ordered Ga₀.₅Al₀.₅N (space group No. 33) | a photodiode's simulation (drift-diffusion, with HSE06's gap and AMSET on r2SCAN's bands) | photodiode bandwidth 22.84 GHz | bandwidth-efficiency product 22.84 GHz | saturation current density 1637.2 A/cm² | quantum efficiency at 248 nm 100 %
BaGe₂PN₅ (space group No. 19), wavelength: 248, thickness: 2000, diameter: 50, bias: 3, gap: HSE06, bands: semilocal | a photodiode's simulation (drift-diffusion, with HSE06's gap and AMSET on r2SCAN's bands) | photodiode bandwidth 5.19 GHz | quantum efficiency at 248 nm 100 % | bandwidth-efficiency product 5.19 GHz | saturation current density 497.2 A/cm²